DFT results

LaRu2AlC (No. 63) by r²SCAN → 3p-projected electron count per Al site in the occupied bands 2.1, barycentre of the filled part of the Al 3p band referenced to the Fermi energy -2.64 eV, 2p-projected electron count per C site in the occupied bands 3.0, barycentre of the filled part of the C 2p band referenced to the Fermi energy -4.03 eV
La2MnCo2 (No. 71) by r²SCAN → unscreened plasma frequency 2.36 eV, rms band velocity at the Fermi level 2.41 ×10⁵ m/s, ρλ 23.2 ×10⁻¹⁶ Ω m², lowest plasma frequency ωp 1.93 eV, maximum plasma frequency 2.74 eV, ρλ product along the best axis 17.6 ×10⁻¹⁶ Ω m²
La4Te2S3 (Cmce) by r2SCAN+rVV10 → λ_dip (reflectance) 690 nm, reflectance at the local minimum of the reflection spectrum 18 %
LiV(SO4)2 (P1) by r2SCAN+U → net spin moment 0.17 μB per atom
Ca2RhPtN (No. 123) by r²SCAN → ε2^inter(3 eV) 6.3, ε2^inter(5 eV) 3.6
In2NpI4Br2 (C2/m) by r2SCAN+rVV10 → Js 0.098 T
BaRuAl4 (No. 51) by r²SCAN → free-carrier plasma energy without interband screening 3.70 eV, lowest of the three principal unscreened plasma energies 2.18 eV, lowest plasmon excitation energy 12.73 eV, αs (opaque sample) 49 %, daylight transmittance of a 10 nm film 32 %, width of the hyperbolic region 0.00 eV
AgTi4(PO4)6 (No. 2) by r²SCAN → me* 3.20 m_0
Sr3As2O (No. 55) by HSE → calculated Eg (direct) 1.53 eV, calculated Eg (with SOC) 1.32 eV
As2S3O12 (P21/c) by r2SCAN+rVV10 → 2p-projected electron count per O site in the occupied bands 4.8, occupied O 2p band centre relative to the VBM -2.92 eV
MnCO3 (No. 62) by r2SCAN+U → 3d-projected electron count per Mn site in the occupied bands 5.2, occupied Mn 3d band centre relative to the VBM -2.23 eV, 2p-projected electron count per C site in the occupied bands 1.4, occupied C 2p band centre relative to the VBM -7.23 eV, 2p-projected electron count per O site in the occupied bands 4.9, occupied O 2p band centre relative to the VBM -4.38 eV
TbSeBr (No. 59) by r2SCAN+rVV10 → avg. Bader charge (Tb) 1.94 e, avg. Bader charge (Se) -1.25 e, avg. Bader charge (Br) -0.69 e
HfTa6Mo2 (No. 12) by r²SCAN → R(450 nm) 49 %, R(550 nm) 49 %, R(633 nm) 53 %, R(650 nm) 55 %
Y5Pd4Pt (No. 123) by r²SCAN → calculated Eg (with SOC) 0.00 eV
C23H27N3O3S (P1) by r2SCAN+rVV10 shifted to the HSE06 gap → 589 nm refractive index along an indicatrix axis inclined at 33° to a 1.77, 589 nm refractive index for polarization 56° off the c-axis 1.77, index of refraction at 22° to the b-axis for a wavelength of 589 nm 5.59
AgZn2F6 (No. 12) by r2SCAN shifted to the HSE06 gap → calculated excess of the optical onset over the energy gap 0.19 eV, threshold energy for direct absorption of 10 per micrometer 2.49 eV, linear absorption coefficient (direct transitions, 589 nm) 0.00 per μm, ideal solar cell efficiency for a 0.5 μm thick absorber with direct absorption only 14.5 %